Computed values

According to HISS, tetragonal BaGeN₂ (space group P4/nmm) has a lowest optical phonon at the zone centre (negative if imaginary) of 72.90 cm⁻¹.